Computed values

1. bare (110)-oriented tungsten surface, surface W atom (bonded to H and 10 W, and to C of the adsorbate; level with the adsorbate-free surface's top heavy atom; one of 3 alike) beside reacted AlMe3 (split into CH3Al (on W) and 2 × CH3 (on W)), coverage 0.88 × 10¹⁴ cm⁻²: r²SCAN ΔSCF on r²SCAN+rVV10 geometries (remark: its lab check passed, but had no case like this; other products may be lower) binding energy Eb of the tungsten 4f7/2 level with respect to the Fermi energy after calibration to one experimental line 31.23 eV, ΔBE(W 4f7/2) vs. the substrate peak -0.16 eV, initial-state contribution to the W 4f7/2 core-level shift relative to the substrate peak 0.02 eV, final-state term of ΔEB(W 4f7/2) relative to the substrate peak -0.18 eV